Computed values

r²SCAN on r²SCAN+rVV10 geometries run on hydroxyl-terminated wurtzite ZnO(0001) with bridging OH at a surface density of 5.6 nm⁻², N atom (bonded to 3 Si, and to Zn of the surface) of intact adsorbed trisilylamine, areal coverage of 0.92 per square nanometer (remark: the slab has an unscreened polarization field; at best metastable, as a reacted form is lower; a bond of the surface opens) finished: initial-state Bader charge of N (no core hole) = -2.22 e, Bader atomic charge q(N) in the core-hole final state, hole charge counted = -1.71 e, core-hole-induced increase in the adsorbate's Bader electron count (overestimates CT) = 0.29
DFT (r2SCAN) run on wurtzite GaN (P63mc), Be on Ga's site next to a vacancy of N, charge 0 (remark: the vacancy's electrons may be shared out unevenly) finished: average Bader charge of 3 N atoms 2.2 Å from the defect center = -1.80 e, average Bader charge of 3 Ga atoms 2.5 Å from the defect center = 1.21 e, Bader partial charge q on one nitrogen atom lying 3.3 Å from the defect center = -1.60 e, average Bader charge of 4 N atoms 3.4 Å from the defect center = -1.60 e, average Bader charge of 3 Ga atoms 3.8 Å from the defect center = 1.60 e, Bader partial charge q on one nitrogen atom lying 4.0 Å from the defect center = -1.62 e